- Fe<sub>4</sub>CaSb<sub>12</sub> (space group Im-3), neutral calcium self-interstitial (Ca<sub>i</sub>), calculated in a cell of 34 atoms: r²SCAN (remark: doubtful) density of states within about 0.4 eV of the Fermi energy 0.372 states/eV per atom, spin polarization ratio near the Fermi energy 7.44 %, total spin moment m<sub>s</sub> of the cell 0.769 μB, maximum site-projected spin moment 1.164 μB
- Ni4Cu3Al (space group Pmm2), neutral Ni-on-Cu antisite (site 2 of 3), 32-atom cell: PBEsol density of states within about 0.4 eV of the Fermi energy 0.874 states/eV per atom
- Be17Hf2 (space group R-3m), Ti substituting for Hf, 1 in 4: r²SCAN density of states within about 0.4 eV of the Fermi energy 0.158 states/eV per atom
- TaTi<sub>3</sub>C<sub>2</sub>N<sub>2</sub> (space group R-3m), substitutional niobium on the tantalum site (NbTa), sublattice concentration 1/4: r²SCAN density of states within about 0.4 eV of the Fermi energy 0.363 states/eV per atom